Benchmark for BaY2F8 (C2/m)

Lattice thermal conductivity at 300 K. Calculations give 2.8 W/(m K) with r²SCAN, 2.34 W/(m K) with Boltzmann equation in PBEsol, 2.85 W/(m K) with Boltzmann equation in r2SCAN and 2.33 W/(m K) with Boltzmann equation in the hybrid HSE06, by the Boltzmann equation in HSE06. Measurements give 3.5 W/(m K) (thermal conductivity, monoclinic, 300 K).

Debye temperature. Calculations give 378 K with r²SCAN. In the lab it is 389 K (calorimetric, from 1.5-25 K data, specific heat).

Density. Calculations give 5.04 g/cm³ with r²SCAN, 5.1 g/cm³ with r2SCAN0, 5.11 g/cm³ with r2SCAN+rVV10 and 4.99 g/cm³ with HSE. In the lab it is 5.08 g/cm³, 5 g/cm³ and 4.97 g/cm³ (monoclinic, single crystal).